Calculated properties

## amorphous InGaZnO4 (cooled at 270 K/ps), Ga atom (bonded to 4 O; 2.62 Å from the defect) at interstitial H (charge -1; as H on metal; nearest metals Ga at 1.7 Å, In at 2.3 Å, Ga at 2.5 Å, Ga at 2.6 Å and Zn at 3.1 Å)
LAK on r2SCAN geometries results
remark: such values missed their lab check; a learned potential made the glass; usually not the lowest form at this charge; the sign means little, as η is near 1
⁷¹Ga NMR quadrupolar coupling parameter C_Q: -15.0 MHz

## Mo_W–V_S complex in free-standing monolayer 2H-WS₂
HSE results
remark: such values missed their lab check
transition level ε(0/−1) measured from the VBM: 1.78 eV
transition level ε(0/−1) measured down from the CBM: 0.58 eV
vacuum-aligned ε(0/-1): -4.33 eV

## dissociation step *CF₃C(O)₂CHC(O)O → *CF₃C(O)O + *CHC(O)O on the (111) facet of Cu
RPBE//rev-vdW-DF2 results
remark: not checked against measurements
energy of reaction with all species adsorbed separately: -1.03 eV

## the gas-phase dissociative electron attachment e⁻ + CuCl(OH2) → Cu(OH2)⁻ (as loosely held pieces) + Cl
B2GP-PLYP-D3(BJ)//ωB97X-D3(BJ) results
remark: not checked against measurements
thermodynamic energy threshold E_thr at 0 K: 3.39 eV

## O vacancy in the vicinity of the a-InGaZnO₄/a-Al₂O₃ interface, 0.2 Å into the amorphous InGaZnO4 from interface 1, total charge 0, reaction: the O vacancy + H2 → 2 H on its cations
r2SCAN+rVV10 results
remark: one path at one site in one model; not checked against measurements
ΔE_rxn: 0.48 eV

## low quartz (silica), copper-nitrogen pair (Cuᵢ–N(O)), charge state 0
r²SCAN results
avg. Bader charge (2 O sites, 3.4 Å from defect center): -1.63 e
avg. Bader charge (2 Si sites, 3.6 Å from defect center): 3.25 e

## GaN(101̄0) surface terminated by one NH₂ per top-layer Ga and one H per top-layer N, reaction N-H* + SiMe3(NMe2) → N-SiMe3* + HNMe2 (first ligand exchange), surface cell area 0.99 nm²
transition-state theory on ωB97M-V//r2SCAN+rVV10 results
remark: r2SCAN+rVV10 missed its lab check on barriers
log₁₀ of the first-order rate constant for reaction from the adsorbed state, in s⁻¹, at 100 °C: -11.9
log₁₀ of the first-order rate constant for reaction from the adsorbed state, in s⁻¹, at 200 °C: -6.7
log₁₀ of the first-order rate constant for reaction from the adsorbed state, in s⁻¹, at 300 °C: -3.3
log₁₀ of the first-order rate constant for reaction from the adsorbed state, in s⁻¹, at 400 °C: -0.9

## tetragonal P42/nmc Hf₀.₅Zr₀.₅O₂ with Gd substituting 6.25% of the cation sites and charge-compensating vacancies on 1.56% of the O sites, on a (001) polar-phase template at -1% epitaxial strain, in its own energetically favored orientation, one Hf₁₅Zr₁₅Gd₂O₆₃ quasirandom configuration
LDA results
remark: the same calculation in r2SCAN+rVV10 missed its lab check; the tetragonal cell is distorted, and is tetragonal only on average
film energy relative to the polar orthorhombic phase (Pca2_1) film: 3.5 meV per formula unit

## alpha-Al2O3 [R-3c], P on Al's site, charge -2, P relaxed off the site, no free-carrier scattering, 1e20 defects/cm³, averaged over directions
r2SCAN + T-matrix and Boltzmann transport results
remark: this method missed its lab check on dopants that give free carriers; the defect's scattering is probably a little low
lattice thermal conductivity at 300 K with a boundary scattering length of 20 nm: 9.88 W m-1 K-1
lattice thermal conductivity at 300 K with a boundary scattering length of 100 nm: 15.1 W m-1 K-1
lattice thermal conductivity at 300 K with a boundary scattering length of 1000 nm: 22.0 W m-1 K-1

## H₃O⁺-mediated Si–N hydrolysis in the SiN_x cluster model Si(OH)₃-NH₂ in aqueous acid, associative attack at 1 molar etchant, with 2 more water molecules included explicitly
B3LYP-D4/C-PCM results
remark: this method missed its lab check; ωB97M-V's Si-N barriers are far below those from measured etch rates
Gibbs free energy increase at 25 °C between the two points that define the ωB97M-V barrier: 23.5 kJ/mol

## monoclinic HfO2(010) between W(110) electrodes, Hf atom (bonded to 5 O at 2.02 to 2.50 Å and 1 W at 2.92 Å; 2.5 Å into the monoclinic HfO2(010) from the electrode's outer plane) in a stack
r²SCAN results
remark: one small model of the interface
ground-state Bader charge of Hf: 2.24 e
electron gain on the core-hole atom in bands within about 1 eV of the Fermi level: 0.47

## Ru (0001), bare, HCOOH adsorbed, 1.01 nm² surface unit cell
r2SCAN+rVV10 results
d(O_ads–Ru_surf), shortest: 2.16 Å
percentage elongation of the most stretched O-H bond of the adsorbate: 4 %
Q_Bader(adsorbate): -0.06 e

## In_Al at the 180° (101̄0) domain wall in wurtzite AlN, IDB*-type inversion domain wall (zigzag), defect in the 0 charge state, areal defect density 1/93 Å⁻², flat-wall migration
LDA on r2SCAN+rVV10 geometries results
remark: not checked against measurements
barrier to the wall stepping through the defect in the more favorable direction: 3.185 eV
energy barrier for the DW to step through the point defect, hard direction of motion: 3.261 eV
overall DW propagation barrier across the defect site (easier direction): 3.338 eV
overall migration barrier of the domain wall past the defect in the harder direction: 3.341 eV
barrier to domain-wall motion in the defect-free reference, same wall area: 2.976 eV

## gas-phase dissociative electron attachment e⁻ + ZrCp(NH2)3 → ZrCp(NH2)2 + NH2⁻
B2GP-PLYP-D3(BJ)//ωB97X-D3(BJ) results
remark: not checked against measurements
thermodynamic energy threshold E_thr at 0 K: 3.41 eV

## ditungsten nitride [#141], tungsten vacancy diffusion, matrix self-diffusion
PBEsol on r2SCAN geometries results
remark: not checked against measurements; may be off by 1 eV or more, as the host rearranges round the W vacancy; the host's order may not be its lowest; two searches gave different forms of the vacancy; activation energies built on it missed their lab check
3D migration barrier: 5.40 eV

## alpha-germanium, vacancy-antimony pair (Vac(Ge)–Sb(Ge)), total magnetic moment 1 μB for q = 0 and 2 μB for q = -1
HISS results
remark: the spin is unsure; such values missed their lab check
Franck–Condon shift dFC in charge state 0, from the geometry of charge state -1: 0.09 eV
Huang–Rhys factor S for relaxation in charge state 0 from the geometry of charge state -1: 12
effective phonon energy ħΩ in charge state 0, along the 0/-1 configuration coordinate: 8 meV
Franck–Condon shift dFC in charge state -1, from the geometry of charge state 0: 0.12 eV
Huang–Rhys factor S for relaxation in charge state -1 from the geometry of charge state 0: 15
effective phonon energy ħΩ in charge state -1, along the 0/-1 configuration coordinate: 8 meV

## dissociative electron capture by gaseous CF₃CHF to give C₂HF₃⁻ and atomic fluorine, parent molecule: 1,2,2,2-tetrafluoroethyl radical
PBE0-D3(BJ)//ωB97X-D3(BJ) results
remark: not checked against measurements
thermodynamic energy threshold E_thr at 0 K: 3.52 eV

## gas-phase Co(CO)₃ + Si₂H₆ → Co(SiH₃)₂(CO)₃ oxidative addition transition state, doublet-state reaction
ωB97X-D3(BJ) results
imaginary frequency magnitude: 230 cm⁻¹
cobalt–hydrogen interatomic distance for the additional bond joining the reactants: 1.98 Å
MBO of the extra Co–H bond between the two reactants: 0.17
Hirshfeld group charge Q of the atoms originating from the first reactant: -0.03 e
net unpaired spin population on the atoms from the first reactant: 0.88

## bixbyite indium oxide, iron substituting for indium (Fe(In)), charge +1, spin 2, on the In site with 6 O at a mean 2.19 Å, about C2 symmetry, nucleus: In with 6 O at 2.16 to 2.32 Å, 3.81 Å from the atom with the most spin, mean of 2 alike
PBEsol on HSE06 geometries results
remark: the isotropic part lacks core polarization
isotropic part of the ¹¹⁵In hyperfine interaction: 7.06 MHz
¹¹⁵In anisotropic HF coupling A_aniso (A∥ = A_iso + 2A_aniso): 0.72 MHz

## amorphous HfO2 with 6.7 OH per nm², inhibitor layer of hexafluoroacetylacetone (enol) (bound by Hhfac + OH* → C5HO2F6* + H2O), 1.19 nm² cell
rev-vdW-DF2//r2SCAN+rVV10 results
remark: r2SCAN+rVV10 missed its lab check on layers' densities and losses; one patch of a glass that a learned potential made
number of molecules per unit area at saturation (until sites run out or further molecules gain over 0.6 eV less than the first): 2.5 molecules per nm²

## hydrogen-occupied oxygen vacancy (one H) in a-In-Ga-Zn-O, metal atomic ratio In:Ga:Zn = 1:3:6, site average
HSE06 (relaxed in HSE06) results
remark: a learned potential made the glass; not checked against measurements; the RPA puts such levels lower in energy; some of its traps are shallow in r2SCAN, and may ionise in a larger cell
transition level ε(+1/−1) measured down from the CBM: -0.46 eV
(+1/-1) charge transition level below the conduction band minimum, after any downhill hop in each charge state: -0.52 eV

## monoclinic ZrO2 [P21/c], Ru on Zr's site, net spin 1 μB at charge -3 and 0 μB at charge -4, in a metastable form at charge -4
HSE results
remark: one charge is never the lowest (negative U); it has rearranged away from the named sites; such energies were too low in their lab check
vertical photoionization energy for electron emission from charge state -4: 1.20 eV

## ordinary bond between two Si atoms near the SiO₂/Si(001) boundary in model 3, 1.6 Å into the Si from interface 1, total charge 0, reaction: Si-Si + H2 → Si-H + H-Si
r2SCAN+rVV10 results
remark: one path at one site in one model; not checked against measurements
ETS relative to neutral site + H₂(g): 2.27 eV
final-state energy relative to the isolated neutral site and gas-phase H₂: 0.68 eV

## diamond cubic silicon [#227], hydrogen-vacancy pair (Hᵢ–Vac(Si)), charge 0, spin 1/2, about Cs symmetry, nucleus: Si with 3 Si at 2.35 to 2.49 Å, 3.72 Å from the atom with the most spin, mean of 2 alike
r2SCAN on HSE06 geometries results
atomic spin population (Voronoi partitioning): 0.021 electrons